r2SCAN+rVV10 predicts that RbCdInBi2 (space group P21/m) has a mean atomic volume of 36.0 Å³/atom.
r2SCAN+rVV10 predicts that Mg3WP4 (space group Pmn21) has a ρ of 3.35 g cm⁻³, a decomposition energy (negative if stable) of 309 meV atom⁻¹ and a cohesive energy E_c of 3.86 eV per atom.
r2SCAN+U+rVV10 gives manganese(III) fluoride (space group C2/c) a net spin moment of 1.00 μB per atom.
hybrid DFT (HSE06) gives Cs₂TlNiCl₆ (space group P4/mmm) a calculated minimum direct band gap of 0.46 eV.